Computed values

| compound | symmetry | system | functional | remark | result | observed |
|---|---|---|---|---|---|---|
| wurtzite InN | - | Mn atom occupying an In lattice site (Mn_In), 1 out of 18 | LDA | - | net spin magnetisation per cell 3.926 μB; largest local spin magnetic moment μ_spin 3.661 μB | - |
| Sr2Ag2AsSb | Amm2, #38 | - | r²SCAN | - | DOS within ~0.4 eV of EF 0.042 states/eV per atom | - |
| Pd7Al | Fm-3m | neutral Pd-on-Al antisite, 32-atom cell | r²SCAN | - | DOS within ~0.4 eV of EF 1.226 states/eV per atom | - |
| SiGe | R3, #146 | Mg atom occupying a Si lattice site (Mg_Si) (site 3 of 4), 1 out of 24 | GFN1-xTB (tight binding) | - | theoretical widest band gap in the vicinity of the Fermi level 0.235 eV; theoretical highest occupied to lowest unoccupied eigenvalue gap 0.000 eV | Si0.5Ge0.5 (alloy, amorphous): optical gap = 1.45 eV (film, hydrogenated a-Si,Ge:H, about 50 at.% Ge, glow discharge, Tauc plot) |
| ScRh4Ga3 | R-3m, #166 | Pd atom occupying a Rh lattice site (Pd_Rh) (8-fold site), 1 out of 16 | mBEEF | doubtful: it includes the strain energy of another functional's geometry | substitution energy E_sub 0.52 eV | - |
| HfGa2 | Cmmm | neutral Hf vacancy, 36-atom cell | GGA-PBEsol | - | DOS within ~0.4 eV of EF 0.365 states/eV per atom | - |
| BaCu8P4 (100) | P-1, #2 | film thickness 10.1 Å | LDA | - | theoretical VBM–CBM gap 0.00 eV | - |
| Mg2Tl (10-10) | P-62m, #189 | film thickness 21.1 Å | r²SCAN | - | mean nearest-neighbour distance 2.972 angstrom; height difference between the highest and lowest nuclei in the film 19.21 angstrom; separation of the closest pair of atoms 2.921 angstrom | - |